Calculations on hexagonal Zr12Al5InN6 (P-62m) with r2SCAN yield a computed energy band gap of 0.00 eV.

With MACE-MPA-0 (machine-learned potential), we obtain for Li2WF6 (P312) (remark: doubtful: it relaxed to a cell whose proportions differ from the given one's by over 8%; without LO-TO splitting) a highest optical phonon frequency at Γ of 568 cm^-1.

Calculations on trigonal Al3B3Sb4As2 (P3m1) with HSE06 (remark: without LO-TO splitting) yield a highest optical phonon frequency at Γ of 614 cm^-1.

Calculations on Sr2HfSnO6 (Fm-3m) (at 10 GPa) with r2SCAN (remark: doubtful) yield a hole effective mass (harmonic mean over directions) of 1.150 m_0.